Computed values

We ran HSE06 on r2SCAN+rVV10 geometries on a bilayer of GaSe-type Ga2SeTe (Te-Ga-Ga-Se from the bottom) on ZrSe2 in AbC BccB stacking (stacking order: bottom → top, anions: uppercase, in-plane lattices: strained to match) (remark: not checked against measurements) and found that its zone-center VBM energy with the top-side vacuum level set to zero is -5.649 eV, its proportion of the valence-band-edge state localised in layer 1 from the bottom is 0.00 %, its proportion of the valence-band-edge state localised in layer 2 from the bottom is 100 %, its E_CBM at M w.r.t. the vacuum above the top surface is -5.246 eV, its CBM weight on layer 1 from the bottom is 99 % and its CBM weight on layer 2 from the bottom is 1 %. We ran rev-vdW-DF2 on AbbA CbbC stacking of GaSe-type In₂SeTe (Se-In-In-Te from the bottom) on GaSe-type In₂SeTe (Te-In-In-Se from the bottom) (bottom-up stacking notation, uppercase anions) (remark: not checked against measurements) and found that its valence band edge referenced to the upper vacuum level is -5.344 eV and its conduction-band minimum (CBM) measured from the upper-surface vacuum level is -4.650 eV. When a bilayer of WSiGeN4 (N-Ge-N-W-N-Si-N from the bottom) on MoSi2N4 in AbBcBbA CaAbAaC stacking (stacking order: bottom → top, anions: uppercase, in-plane lattices: strained to match) is calculated with r2SCAN+rVV10 (remark: not checked against measurements), the zone-center VBM energy with the top-side vacuum level set to zero is -4.898 eV, the proportion of the valence-band-edge state localised in layer 1 from the bottom is 92 %, the proportion of the valence-band-edge state localised in layer 2 from the bottom is 8 %, the CBM at K vs. vacuum (top surface) is -3.217 eV, the CBM weight on layer 1 from the bottom is 100 % and the CBM weight on layer 2 from the bottom is 0.00 %. We ran rev-vdW-DF2 on a bilayer of GaSe-type GaInTe2 (Te-Ga-In-Te from the bottom) in AbbA CbbC stacking (bottom-up stacking notation, uppercase anions) (remark: not checked against measurements) and found that its valence band edge referenced to the upper vacuum level is -5.229 eV and its conduction-band minimum (CBM) measured from the upper-surface vacuum level is -4.497 eV. We ran optB86b-vdW on a 5-layer stack of InSe in AbbA CaaC AbbA BccB CaaC stacking (bottom-up stacking notation, uppercase anions) (remark: not checked against measurements) and found that its valence band edge referenced to the upper vacuum level is -5.570 eV and its conduction-band minimum (CBM) measured from the upper-surface vacuum level is -4.968 eV. When a single layer of SnS-type SnSiSeTe with Si and Se in the upper sublayer and Sn and Te in the lower sublayer (energy-minimized from a polar starting model) is calculated with GGA-PBEsol (remark: not checked against measurements; another form is lower than the polar one), the valence band edge referenced to the upper vacuum level is -4.636 eV and the conduction-band minimum (CBM) measured from the upper-surface vacuum level is -4.113 eV. We ran LDA on a bilayer of BiTeI (Te-Bi-I from the bottom) in AbC BcA stacking (bottom-up stacking notation, uppercase anions) (remark: not checked against measurements) and found that its valence band edge referenced to the upper vacuum level is -5.926 eV and its conduction-band minimum (CBM) measured from the upper-surface vacuum level is -4.740 eV. When PtSSe/PtSe₂ heterobilayer (top/bottom) in AbC/AcB stacking, upper layer S-Pt-Se bottom to top (stacking order: bottom → top, anions: uppercase, in-plane lattices: strained to match) is calculated with optB86b-vdW (remark: not checked against measurements), the valence band edge referenced to the upper vacuum level is -4.905 eV and the conduction-band minimum (CBM) measured from the upper-surface vacuum level is -4.389 eV. We ran LDA on Janus monolayer Pb₂STe of SnS type with Pb–S in the top sublayer and Pb–Te in the bottom sublayer (energy-minimized from a polar starting model) (remark: not checked against measurements) and found that its valence band edge referenced to the upper vacuum level is -4.331 eV and its conduction-band minimum (CBM) measured from the upper-surface vacuum level is -3.465 eV. When single-layer GaSe-structured AlTe atop a polar single layer of α-In₂Se₃-structured In₂S₃ (1×1/1×1 commensurate cells, polar layer strained to fit, polarization directed away from AlTe (GaSe type), which sits on the polar layer's sixfold face) is calculated with HSE06 on r2SCAN+rVV10 geometries (remark: not checked against measurements), the valence band maximum with respect to the top-side vacuum level, at 0.27 of the Γ→K distance is -5.656 eV, the proportion of the valence-band-edge state localised in layer 1 from the bottom is 10 %, the proportion of the valence-band-edge state localised in layer 2 from the bottom is 90 %, the Γ-valley conduction band edge Ec relative to the vacuum level on the upper side is -5.495 eV, the CBM weight on layer 1 from the bottom is 66 % and the CBM weight on layer 2 from the bottom is 34 %. When a two-layer slab of CdI₂-type PbBr₂ stacked parallel as AbC AbC (bottom-up stacking notation, uppercase anions) is calculated with LDA (remark: not checked against measurements), the valence band edge referenced to the upper vacuum level is -6.873 eV and the conduction-band minimum (CBM) measured from the upper-surface vacuum level is -4.514 eV. When an antiparallel bilayer of CdI2-type ZnCl2 on HfS2 in AbC BaC stacking (sites lettered from the bottom, anions in capitals, strained to a common lattice) is calculated with HSE06 on r2SCAN+rVV10 geometries (remark: not checked against measurements), the zone-center VBM energy with the top-side vacuum level set to zero is -6.885 eV, the proportion of the valence-band-edge state localised in layer 1 from the bottom is 100 %, the proportion of the valence-band-edge state localised in layer 2 from the bottom is 0.00 %, the E_CBM at M w.r.t. the vacuum above the top surface is -4.946 eV, the CBM weight on layer 1 from the bottom is 100 % and the CBM weight on layer 2 from the bottom is 0.00 %. We ran HSE06 on r2SCAN+rVV10 geometries on a single WSe₂ sheet placed on a single polar sheet of CuBiP₂Se₆ (2×2-on-1×1 interface, polar layer strained to the common lattice, with both its dipole and its Cu side facing away from WSe₂) (remark: not checked against measurements) and found that its valence band top relative to E_vac on the upper side, at the folded-zone K point of the supercell is -5.488 eV, its proportion of the valence-band-edge state localised in layer 1 from the bottom is 0.00 %, its proportion of the valence-band-edge state localised in layer 2 from the bottom is 100 %, its conduction band edge position at the folded-zone centre, referred to the vacuum above the upper surface is -4.136 eV, its CBM weight on layer 1 from the bottom is 99 % and its CBM weight on layer 2 from the bottom is 1 %. We ran rev-vdW-DF2 with spin-orbit coupling on bilayer WSi₂N₄ in the parallel AbBcBbA BcCaCcB configuration (4 GPa pressure applied perpendicular to the layers, first letter is the lowest site, anion sites in capitals) (remark: not checked against measurements) and found that its zone-center VBM energy with the top-side vacuum level set to zero is -4.997 eV, its proportion of the valence-band-edge state localised in layer 1 from the bottom is 96 %, its proportion of the valence-band-edge state localised in layer 2 from the bottom is 4 %, its CBM at K vs. vacuum (top surface) is -3.284 eV, its CBM weight on layer 1 from the bottom is 0.00 % and its CBM weight on layer 2 from the bottom is 100 %. We ran HSE06 on r2SCAN+rVV10 geometries on an antiparallel bilayer of GaSe-type InS on ZrSe2 in AbC AccA stacking (sites lettered from the bottom, anions in capitals, strained to a common lattice) (remark: not checked against measurements) and found that its zone-center VBM energy with the top-side vacuum level set to zero is -6.308 eV, its proportion of the valence-band-edge state localised in layer 1 from the bottom is 100 %, its proportion of the valence-band-edge state localised in layer 2 from the bottom is 0.00 %, its E_CBM at M w.r.t. the vacuum above the top surface is -5.011 eV, its CBM weight on layer 1 from the bottom is 99 % and its CBM weight on layer 2 from the bottom is 1 %. We ran rev-vdW-DF2 with spin-orbit coupling on a 6-layer stack of BN in Ab Bc Ca Bc Ca Ab stacking (bottom-up stacking notation, uppercase anions) (remark: not checked against measurements) and found that its E_VBM(K) − E_vac (top side) is -5.622 eV, its proportion of the valence-band-edge state localised in layer 1 from the bottom is 100 %, its proportion of the valence-band-edge state localised in layer 2 from the bottom is 0.00 %, its proportion of the valence-band-edge state localised in layer 3 from the bottom is 0.00 %, its proportion of the valence-band-edge state localised in layer 4 from the bottom is 0.00 % and its proportion of the valence-band-edge state localised in layer 5 from the bottom is 0.00 %. We ran rev-vdW-DF2 with spin-orbit coupling on a bilayer of PtSSe (S-Pt-Se from the bottom) on HfS2 in AbC BcA stacking (sites lettered from the bottom, anions in capitals, strained to a common lattice) (remark: not checked against measurements) and found that its valence band maximum with respect to the top-side vacuum level, at 0.28 of the Γ→K distance is -5.514 eV, its proportion of the valence-band-edge state localised in layer 1 from the bottom is 16 %, its proportion of the valence-band-edge state localised in layer 2 from the bottom is 84 %, its E_CBM at M w.r.t. the vacuum above the top surface is -4.668 eV, its CBM weight on layer 1 from the bottom is 99 % and its CBM weight on layer 2 from the bottom is 1 %. We ran optB86b-vdW on parallel bilayer MgCl₂ with AbC BcA stacking (bottom-up stacking notation, uppercase anions) (remark: not checked against measurements) and found that its valence band edge referenced to the upper vacuum level is -8.295 eV and its conduction-band minimum (CBM) measured from the upper-surface vacuum level is -2.441 eV. We ran GGA-PBEsol on ML HfOCl₂ (structure type: NbOI₂) (energy-minimized from a polar starting model) (remark: not checked against measurements; it has no polar well) and found that its valence band edge referenced to the upper vacuum level is -6.928 eV and its conduction-band minimum (CBM) measured from the upper-surface vacuum level is -4.523 eV. When an α-In₂Se₃-type monolayer of Ga₂S₂Se (S-Ga-Se-Ga-S from the bottom) (relaxed from a polar seed structure with metal-anion tetrahedra below and octahedra above) is calculated with LDA (remark: not checked against measurements), the valence band edge referenced to the upper vacuum level is -6.306 eV and the conduction-band minimum (CBM) measured from the upper-surface vacuum level is -5.357 eV. We ran r2SCAN+rVV10 on a bilayer of ZrSSe (S-Zr-Se from the bottom) on SnSe2 in AbC BcA stacking (sites lettered from the bottom, anions in capitals, strained to a common lattice) (remark: not checked against measurements) and found that its valence band edge relative to the vacuum level above the top surface (at 0.24 of the distance from Γ to M) is -6.286 eV, its proportion of the valence-band-edge state localised in layer 1 from the bottom is 99 %, its proportion of the valence-band-edge state localised in layer 2 from the bottom is 1 %, its E_CBM at M w.r.t. the vacuum above the top surface is -5.358 eV, its CBM weight on layer 1 from the bottom is 58 % and its CBM weight on layer 2 from the bottom is 42 %. When monolayer HfSe2 on a polar monolayer of CuBiP2Se6 (√3×√3 on 1×1 cells, rotated by 30°, the polar layer strained to fit, the polar layer's dipole towards HfSe2, which lies on its side with the Cu) is calculated with optB86b-vdW (remark: not checked against measurements), the valence band edge referenced to the upper vacuum level is -5.599 eV and the conduction-band minimum (CBM) measured from the upper-surface vacuum level is -5.143 eV. When the GaSe/In₂Te₃ heterobilayer with polar α-In₂Se₃-type In₂Te₃ (2×2 GaSe on the tetrahedral side of a √3×√3 polar layer strained to match, 30° twist, P toward GaSe) is calculated with rev-vdW-DF2 with spin-orbit coupling (remark: not checked against measurements), the valence band top relative to E_vac on the upper side, at the folded-zone Γ point of the supercell is -4.722 eV, the proportion of the valence-band-edge state localised in layer 1 from the bottom is 100 %, the proportion of the valence-band-edge state localised in layer 2 from the bottom is 0.00 %, the conduction band edge position at the folded-zone centre, referred to the vacuum above the upper surface is -4.358 eV, the CBM weight on layer 1 from the bottom is 55 % and the CBM weight on layer 2 from the bottom is 45 %. We ran r²SCAN on a CuInP2S6-type monolayer of AgGaP2Se6 (relaxed from a polar start) (remark: not checked against measurements; it has no polar well) and found that its valence band edge referenced to the upper vacuum level is -5.668 eV and its conduction-band minimum (CBM) measured from the upper-surface vacuum level is -4.398 eV. When a bilayer of α-In2Se3-type In2Te3 (fourfold side down) in AbBcA CaAbC stacking (bottom-up stacking notation, uppercase anions) is calculated with HSE06 on r2SCAN+rVV10 geometries (remark: not checked against measurements; a layer's own planes slip at some shifts, so it may keep its form only by symmetry), the valence band edge relative to the vacuum level above the top surface (at 0.29 of the distance from Γ to M) is -5.969 eV, the proportion of the valence-band-edge state localised in layer 1 from the bottom is 0.00 %, the proportion of the valence-band-edge state localised in layer 2 from the bottom is 100 %, the E_CBM at M w.r.t. the vacuum above the top surface is -5.634 eV, the CBM weight on layer 1 from the bottom is 94 % and the CBM weight on layer 2 from the bottom is 6 %. When an antiparallel bilayer of CdI2-type ZnCl2 on PtS2 in AbC AcB stacking (sites lettered from the bottom, anions in capitals, strained to a common lattice) is calculated with r2SCAN+rVV10 (remark: not checked against measurements), the valence band maximum with respect to the top-side vacuum level, at 0.25 of the Γ→K distance is -6.460 eV, the proportion of the valence-band-edge state localised in layer 1 from the bottom is 97 %, the proportion of the valence-band-edge state localised in layer 2 from the bottom is 3 %, the conduction band minimum (CBM) relative to the top-side vacuum level, at 0.46 of the way from Γ to M is -4.449 eV, the CBM weight on layer 1 from the bottom is 99 % and the CBM weight on layer 2 from the bottom is 1 %. We ran HSE06 on r2SCAN+rVV10 geometries on a single HfS₂ sheet placed on a single polar sheet of CuGaP₂Se₆ (√3×√3/1×1 supercell, twist angle 30°, polar layer strained to match, its polarization pointing toward HfS₂, which is on its Cu side) (remark: not checked against measurements) and found that its valence band top relative to E_vac on the upper side, at the folded-zone Γ point of the supercell is -6.031 eV, its proportion of the valence-band-edge state localised in layer 1 from the bottom is 100 %, its proportion of the valence-band-edge state localised in layer 2 from the bottom is 0.00 %, its CBM at supercell M, relative to the vacuum level on the upper side is -4.935 eV, its CBM weight on layer 1 from the bottom is 1 % and its CBM weight on layer 2 from the bottom is 99 %. We ran HSE06 on r2SCAN+rVV10 geometries on a bilayer of ZrSSe (S-Zr-Se from the bottom) on ZrSe2 in AbC AcB stacking (sites lettered from the bottom, anions in capitals, strained to a common lattice) (remark: not checked against measurements) and found that its zone-center VBM energy with the top-side vacuum level set to zero is -6.163 eV, its proportion of the valence-band-edge state localised in layer 1 from the bottom is 99 %, its proportion of the valence-band-edge state localised in layer 2 from the bottom is 1 %, its E_CBM at M w.r.t. the vacuum above the top surface is -5.082 eV, its CBM weight on layer 1 from the bottom is 93 % and its CBM weight on layer 2 from the bottom is 7 %. We ran LDA on a bilayer of GaSe-type Ga2SSe (S-Ga-Ga-Se from the bottom) on ZrS2 in AbC AccA stacking (stacking order: bottom → top, anions: uppercase, in-plane lattices: strained to match) (remark: not checked against measurements) and found that its valence band edge referenced to the upper vacuum level is -5.947 eV and its conduction-band minimum (CBM) measured from the upper-surface vacuum level is -5.300 eV. We ran rev-vdW-DF2 with spin-orbit coupling on parallel bilayer GaSe with AbbA BccB stacking (biaxial strain ε = -4%, site order: bottom to top, uppercase = anion) (remark: not checked against measurements) and found that its zone-center VBM energy with the top-side vacuum level set to zero is -5.797 eV, its proportion of the valence-band-edge state localised in layer 1 from the bottom is 31 %, its proportion of the valence-band-edge state localised in layer 2 from the bottom is 69 %, its E_CBM at M w.r.t. the vacuum above the top surface is -3.875 eV, its CBM weight on layer 1 from the bottom is 56 % and its CBM weight on layer 2 from the bottom is 44 %. When an antiparallel bilayer of H-WTe2 on SnS2 in AbC BaB stacking (stacking order: bottom → top, anions: uppercase, in-plane lattices: strained to match) is calculated with r2SCAN+rVV10 (remark: not checked against measurements; rough, as the gap is nearly or fully closed), the E_VBM(K) − E_vac (top side) is -4.942 eV, the proportion of the valence-band-edge state localised in layer 1 from the bottom is 0.00 %, the proportion of the valence-band-edge state localised in layer 2 from the bottom is 100 %, the E_CBM at M w.r.t. the vacuum above the top surface is -4.930 eV, the CBM weight on layer 1 from the bottom is 98 % and the CBM weight on layer 2 from the bottom is 2 %. We ran LDA on a CuBiP₂Se₆ monolayer with the CuInP₂S₆ prototype structure (dipole-up state, relaxation started from a polar geometry) (remark: not checked against measurements; another form is lower than the polar one) and found that its valence band edge referenced to the upper vacuum level is -5.623 eV and its conduction-band minimum (CBM) measured from the upper-surface vacuum level is -4.366 eV.